Calculated properties

(011) twin boundary in MnP-type NiSi with interstitial C, most stable interstitial site, one solute atom per 0.66 nm² | r2SCAN (remark: not checked against measurements) | interstitial segregation energy with respect to bulk NiSi (negative if segregation is exothermic): -0.66 eV